First-principles data

[PBE0-D3(BJ)/SMD//B3LYP-D4] the aqueous oxidation of the Ge-Si bond of Ge(OH)3-SiH3 (a cluster model of SiGe) by peracetic acid with HF, 3 further explicit waters, etchant at 1 mol/L, its parts already together, multistep oxidation (remark: this method missed its lab check; no saddle was found, so a constrained structure stands in for it): Gibbs energy of the fifth transition state relative to the separated reactants (Si-O forms, 25 °C) = 1.5 kJ/mol, Gibbs energy of the seventh transition state relative to the separated reactants (Si-F breaks and H transfer, 25 °C) = 35.7 kJ/mol
[ωB97M-V/SMD//B3LYP-D4] combined attack of H3PO4(aq) and H3O⁺(aq) that cleaves the Si–N bond in silicon nitride modeled as the cluster Si(NH2)2F-N(SiH3)2, extra explicit H2O: 3, etchant: 1 mol/L, preassociated, mechanism: associative (remark: this method missed its lab check): Gibbs free energy change from the isolated reactants to the fifth transition state, which involves 2 hydrogen transfers, at 25 °C = -56.1 kJ mol⁻¹, free energy of intermediate 5 (adduct) at 25 °C with respect to the separated reactants = -93.9 kJ mol⁻¹, Gibbs free energy of TS6 (Si-N bond cleavage) relative to the separated reactants at 25 °C = -73.0 kJ mol⁻¹, Gibbs energy ΔG of the post-reactive complex relative to the reactants at infinite separation (25 °C) = -94.6 kJ mol⁻¹